Simulation summary

[r2SCAN meta-GGA] Sr-Y-Zn compound SrY2Zn3 (space group P4/mmm): compression modulus = 50 GPa
[r2SCAN meta-GGA] Ca3SiO4Br2 (space group P-1): compression modulus = 54 GPa
[r²SCAN+rVV10] Ba-Pt-Bi compound Ba2PtBi2 (space group C2/m): compression modulus = 40 GPa
[r2SCAN meta-GGA] Y2CoCuC (space group P4/mmm): compression modulus = 105 GPa
[r2SCAN meta-GGA] CoGe4 (cobalt germanide) (space group I4/mmm): compression modulus = 101 GPa
[r2SCAN meta-GGA] Er-Ni-In compound Er2Ni2In (space group P4/mbm): compression modulus = 94 GPa
[r2SCAN meta-GGA] Ta-Nb-Pt compound TaNb6Pt (space group Pm-3): compression modulus = 199 GPa
[r2SCAN meta-GGA] Ti8Nb2CrSb5 (space group I422): compression modulus = 123 GPa
[r2SCAN meta-GGA] Ta2NiB2 (space group Immm): compression modulus = 289 GPa
[r2SCAN meta-GGA] Rh-Pd compound RhPd2 (space group I4/mmm): compression modulus = 200 GPa
[r²SCAN+U] MgNi2O4 (magnesium nickel oxide) (space group I41/amd): compression modulus = 168 GPa
[r2SCAN meta-GGA] ScRh2Sb (scandium rhodium antimonide) (space group I4/mmm): compression modulus = 171 GPa
[r2SCAN meta-GGA] Hf-Mo-Mn compound HfMoMn4 (space group F-43m): compression modulus = 110 GPa
[r2SCAN meta-GGA] half-Heusler ErAuSn (space group F-43m): compression modulus = 94 GPa
[r2SCAN meta-GGA] Sr2MgNi4Ge3 (strontium magnesium nickel germanide) (space group P-4m2): compression modulus = 88 GPa
[r²SCAN+rVV10] C10H18O6 (space group P21/c): compression modulus = 17 GPa